Crystal & Symmetry & Case & Method & Result \\
\hline
Pt8TaZr & No. 65 & - & HSE06 hybrid DFT & formation energy -0.43 eV per atom \\
Co7Mn & No. 187 & - & SevenNet-l3i5 (machine-learned potential) & shear modulus (Hill average) 80.96 GPa; Young's modulus (Hill average) 194.8 GPa; elastic constant C11 227.0 GPa; elastic constant C12 73.59 GPa; elastic constant C13 18.07 GPa; elastic constant C33 310.3 GPa \\
GaAl3P2As2 & Amm2 & -0.8% biaxial strain in the (010) plane & HSE06 hybrid DFT & calculated smallest direct gap 2.035 eV; energy relative to the unstrained cell 1.518 meV/atom; mean in-plane stress, positive in tension -1.411 GPa \\
W2AlLiO8 & No. 164 & - & r2SCAN meta-GGA & volume 12.6 Å³ per atom \\